DFT results

Pt<sub>2</sub>TaMg [P4/mmm, no. 123] was studied in PET-OMAD-S (machine-learned potential), where its K<sub>0</sub> equals 164 GPa.
Be2Sn2PAs3 [C2] was studied in DFT-PBEsol, where its K<sub>0</sub> equals 70 GPa.
VTaC<sub>2</sub> [Pmmn, no. 59] was studied in DFT-PBEsol, where its K<sub>0</sub> equals 326 GPa.
Within PET-OMat-S (machine-learned potential), NbW<sub>4</sub>Ta<sub>2</sub> [R-3m, no. 166] is found to have a K<sub>0</sub> of 243 GPa.
AuCaAs [P6<sub>3</sub>mc, no. 186] was studied in DFT-r2SCAN (remark: doubtful), where its K<sub>0</sub> equals 69 GPa.
Within PET-OMat-S (machine-learned potential), Co<sub>3</sub>VSe<sub>4</sub> [P-43m, no. 215] is found to have a K<sub>0</sub> of 33 GPa.
SnCuBa [P6<sub>3</sub>/mmc, no. 194] was studied in DFT-PBEsol, where its K<sub>0</sub> equals 45 GPa.
CuPtW [P-6m2, no. 187] was studied in DFT-HSE06, where its K<sub>0</sub> equals 275 GPa.
Within vdW-DF2, cubic inverse perovskite SnBa<sub>3</sub>N is found to have a K<sub>0</sub> of 32 GPa.
Within SevenNet-l3i5 (machine-learned potential), LaScS2 [R-3m] is found to have a K<sub>0</sub> of 97 GPa.
Within DFT (LDA), ZnHgCd<sub>2</sub>Te<sub>4</sub> [Pm, no. 6] is found to have a K<sub>0</sub> of 47 GPa.
MgPb<sub>3</sub>SeTe<sub>3</sub> [Amm2, no. 38] was studied in PET-OMAD-S (machine-learned potential), where its K<sub>0</sub> equals 36 GPa.
Within MACE-MPA-0 (machine-learned potential), Mn<sub>2</sub>ScSi<sub>2</sub> [I4/mmm, no. 139] is found to have a K<sub>0</sub> of 114 GPa.
SnScMg<sub>2</sub> [P4/mmm, no. 123] was studied in HISS, where its K<sub>0</sub> equals 62 GPa.
Within DFT-PBEsol, In<sub>2</sub>ZnLaMg [I-4m2, no. 119] is found to have a K<sub>0</sub> of 59 GPa.
Al4SnSb2Te [I-42m] was studied in PET-OMAD-S (machine-learned potential), where its K<sub>0</sub> equals 46 GPa.
IrCuSrGe<sub>2</sub> [I-4m2, no. 119] was studied in DFT-PBEsol, where its K<sub>0</sub> equals 91 GPa.
AgY<sub>2</sub>Mg [P4/mmm, no. 123] was studied in vdW-DF3-opt1, where its K<sub>0</sub> equals 56 GPa.
Cd2HgBe2Se5 [R3m] was studied in SevenNet-0+D3(BJ) (machine-learned potential), where its K<sub>0</sub> equals 59 GPa.
Within PET-OMAD-S (machine-learned potential), WTa [Cmme, no. 67] is found to have a K<sub>0</sub> of 229 GPa.
Within PET-OMat-S+D3(BJ) (machine-learned potential), In<sub>4</sub>ScN<sub>5</sub> [I-4m2, no. 119] is found to have a K<sub>0</sub> of 129 GPa.
Within DFT-PBEsol, Al<sub>5</sub>N<sub>2</sub>P<sub>3</sub> [R3m, no. 160] is found to have a K<sub>0</sub> of 107 GPa.
CsFrAt<sub>2</sub> [P4/mmm, no. 123] was studied in DFT-PBEsol, where its K<sub>0</sub> equals 12 GPa.
Within SevenNet-l3i5 (machine-learned potential), Au3CoNi2O6 [C2/m] (remark: not the ground state) is found to have a K<sub>0</sub> of 129 GPa.
Cs2CdHgSb2 [P-6m2] was studied in DFT-PBEsol, where its K<sub>0</sub> equals 23 GPa.
Within MACE-MPA-0 (machine-learned potential), Cs<sub>3</sub>ClI<sub>2</sub> [P-3m1, no. 164] is found to have a K<sub>0</sub> of 8 GPa.
Within DFT-PBEsol, Ni<sub>5</sub>Nb [F-43m, no. 216] is found to have a K<sub>0</sub> of 238 GPa.
Sn<sub>2</sub>Pb<sub>2</sub>MgS<sub>5</sub> [R3m, no. 160] was studied in PET-OMat-S (machine-learned potential), where its K<sub>0</sub> equals 55 GPa.
Within DFT-PBEsol, SnIn<sub>2</sub>Ni<sub>3</sub> [R32, no. 155] is found to have a K<sub>0</sub> of 116 GPa.
Zn<sub>3</sub>Ta [P-6m2, no. 187] was studied in DFT-PBEsol, where its K<sub>0</sub> equals 122 GPa.
In<sub>5</sub>P<sub>3</sub>As<sub>2</sub> [I-4m2, no. 119] was studied in PET-OMat-S (machine-learned potential), where its K<sub>0</sub> equals 53 GPa.
Sn<sub>2</sub>Cr [I4/mmm, no. 139] was studied in DFT-HSE06, where its K<sub>0</sub> equals 116 GPa.